Calculated properties

We ran N12 on AgGaTeSe (I212121) and found that its mixing energy relative to AgGaTe₂ and AgGaSe₂ in the P-4m2 structure is 7.818 meV/atom.